Calculated properties

Crystal, Case, Theory, Remark, log10 of the forward rate constant in s⁻¹ at 200 °C, log10 of the forward rate constant in s⁻¹ at 300 °C, log10 of the forward rate constant in s⁻¹ at 400 °C, Base-10 logarithm of the per-site reverse rate constant in s⁻¹ at 300 °C and unit coverages
reaction MoO2(CH3C(O)CHC(CH2)O)(acac)* → MoO2(acac)* + CH3C(O)CHC(CH2)O* on Mo(321), acac: acetylacetonate, harmonic transition-state theory on optB88-vdW//rev-vdW-DF2, "the same calculation in rev-vdW-DF2 missed its lab check on barriers; the barrier may be far too high, as the path may not begin at the reactant's lowest pose; an earlier saddle may be higher", 7.7, 8.7, 9.5, -0.6
dissociation step *CCHCHCC → *CCHCHC + *C on the (211) facet of Ir, -, harmonic transition-state theory on rev-vdW-DF2, "this method missed its lab check on barriers; the barrier may be too low, as DFT didn't follow the whole path", 0.4, 2.7, 4.4, 1.9